{"formula": "surface reaction CH3NC(CH3)(O)NCH3_ads → CH3NC(CH3)O_ads + CH3N_ads over Ru(10-11)", "xc": "harmonic transition-state theory on optB88-vdW//rev-vdW-DF2", "remark": "the same calculation in rev-vdW-DF2 missed its lab check on barriers", "log10(k_f/s⁻¹) at 200 °C": 8.7, "log10(k_f/s⁻¹) at 300 °C": 9.6, "log10(k_f/s⁻¹) at 400 °C": 10.2, "log10 k_b (s⁻¹ per site, unit coverages) at 300 °C": -3.7}
{"formula": "Si2H6* dissociation to 2 SiH3* on the Si termination of Mo3Si(110)", "xc": "harmonic transition-state theory on rev-vdW-DF2", "remark": "this method missed its lab check on barriers; an adsorbate has partly split; an earlier saddle may be higher", "log10(k_f/s⁻¹) at 200 °C": 11.5, "log10(k_f/s⁻¹) at 300 °C": 11.7, "log10(k_f/s⁻¹) at 400 °C": 11.8}
{"formula": "the reaction BO* → B* + O* on Al-terminated γ-TiAl(110)", "xc": "harmonic transition-state theory on r2SCAN+rVV10//rev-vdW-DF2", "remark": "the same calculation in rev-vdW-DF2 missed its lab check on barriers; the slab's lower magnetic state isn't used", "log10(k_f/s⁻¹) at 200 °C": 2.5, "log10(k_f/s⁻¹) at 300 °C": 4.2, "log10(k_f/s⁻¹) at 400 °C": 5.5, "log10 k_b (s⁻¹ per site, unit coverages) at 300 °C": 1.5}
{"formula": "reaction Al(N(CH3)2)(CH3)* → Al(N(CH3)2)* + CH3* on Mo(321)", "xc": "harmonic transition-state theory on optB88-vdW//rev-vdW-DF2", "remark": "the same calculation in rev-vdW-DF2 missed its lab check on barriers", "log10(k_f/s⁻¹) at 200 °C": 10.4, "log10(k_f/s⁻¹) at 300 °C": 10.7, "log10(k_f/s⁻¹) at 400 °C": 10.9, "log10 k_b (s⁻¹ per site, unit coverages) at 300 °C": 5.5}
{"formula": "reaction Cu(dmap)2* + O* → Cu(CH3N(CH3)CH2C(CH3)O)(dmap)* + OH* on Cu(111)", "case": "dmap: 1-dimethylamino-2-propoxide", "xc": "harmonic transition-state theory on r2SCAN+rVV10//rev-vdW-DF2", "remark": "the same calculation in rev-vdW-DF2 missed its lab check on barriers", "log10 of the forward reaction rate per site in s⁻¹ at unit coverages and 200 °C": 4.7, "log10 of the forward reaction rate per site in s⁻¹ at unit coverages and 300 °C": 6.2, "log10 of the forward reaction rate per site in s⁻¹ at unit coverages and 400 °C": 7.3, "log10 k_b (s⁻¹ per site, unit coverages) at 300 °C": 0.5}
{"formula": "elementary step SiHN(C(CH3)(NCH3))(CH3)* → SiH* + Me-amd* over Ni-terminated δ-Ni2Si(100) in the b < a < c setting", "case": "Me-amd: N,N'-dimethylacetamidinate", "xc": "harmonic transition-state theory on RPBE//rev-vdW-DF2", "log10(k_f/s⁻¹) at 200 °C": 5.2, "log10(k_f/s⁻¹) at 300 °C": 6.5, "log10(k_f/s⁻¹) at 400 °C": 7.5, "log10 k_b (s⁻¹ per site, unit coverages) at 300 °C": 8.1}
{"formula": "the reaction cyclo[CH(O)CH2CH2CHCHCH]* → chd* + O* on Rh(111)", "case": "chd: 1,3-cyclohexadiene", "xc": "harmonic transition-state theory on optB88-vdW//rev-vdW-DF2", "remark": "the same calculation in rev-vdW-DF2 missed its lab check on barriers", "log10(k_f/s⁻¹) at 200 °C": 6.8, "log10(k_f/s⁻¹) at 300 °C": 8.0, "log10(k_f/s⁻¹) at 400 °C": 8.8, "log10 k_b (s⁻¹ per site, unit coverages) at 300 °C": 3.3}
{"formula": "reaction W(N(CH3)2)* → W* + N(CH3)2* on Si-terminated tetragonal WSi2(112)", "xc": "harmonic transition-state theory on optB88-vdW//rev-vdW-DF2", "remark": "the same calculation in rev-vdW-DF2 missed its lab check on barriers; the saddle has no imaginary mode on a rigid slab; the barrier may be too low, as DFT didn't follow the whole path", "log10(k_f/s⁻¹) at 200 °C": -2.0, "log10(k_f/s⁻¹) at 300 °C": 0.3, "log10(k_f/s⁻¹) at 400 °C": 1.9, "log10 k_b (s⁻¹ per site, unit coverages) at 300 °C": 6.0}
{"formula": "the reaction SiI2N(CH3)2* → SiIN(CH3)2* + I* on Si-terminated TiSi(210) (axes b < c < a)", "xc": "harmonic transition-state theory on rev-vdW-DF2", "remark": "this method missed its lab check on barriers", "log10(k_f/s⁻¹) at 200 °C": 11.7, "log10(k_f/s⁻¹) at 300 °C": 11.8, "log10(k_f/s⁻¹) at 400 °C": 11.9, "log10 k_b (s⁻¹ per site, unit coverages) at 300 °C": 10.2}
{"formula": "the reaction C2H4* → 2 CH2* on N/Ti-terminated TiN(100)", "xc": "harmonic transition-state theory on rev-vdW-DF2", "remark": "this method missed its lab check on barriers", "log10(k_f/s⁻¹) at 200 °C": -15.4, "log10(k_f/s⁻¹) at 300 °C": -10.6, "log10(k_f/s⁻¹) at 400 °C": -7.2, "log10 k_b (s⁻¹ per site, unit coverages) at 300 °C": 6.4, "log10 of the reactive uptake coefficient per gas-surface collision at T = 300 °C": -22.5}
{"formula": "the reaction Ni(PF3)* → Ni* + PF3* on Al/Ni-terminated NiAl(110)", "xc": "harmonic transition-state theory on r2SCAN+rVV10//rev-vdW-DF2", "remark": "the same calculation in rev-vdW-DF2 missed its lab check on barriers; an earlier saddle may be higher; the saddle is mainly another motion than the bond's breaking", "log10(k_f/s⁻¹) at 200 °C": 4.8, "log10(k_f/s⁻¹) at 300 °C": 6.1, "log10(k_f/s⁻¹) at 400 °C": 7.0, "log10 k_b (s⁻¹ per site, unit coverages) at 300 °C": 9.1}
{"formula": "the reaction SiH3CH3* → SiH2CH3* + H* on Si-terminated C49-TiSi2(021) (axes a < c < b)", "xc": "harmonic transition-state theory on r2SCAN+rVV10//rev-vdW-DF2", "remark": "the same calculation in rev-vdW-DF2 missed its lab check on barriers; DFT didn't follow the whole path", "log10(k_f/s⁻¹) at 200 °C": 12.8, "log10(k_f/s⁻¹) at 300 °C": 12.6, "log10(k_f/s⁻¹) at 400 °C": 12.5, "log10 k_b (s⁻¹ per site, unit coverages) at 300 °C": 1.8, "log10 of the reactive uptake coefficient per gas-surface collision at T = 300 °C": -0.5}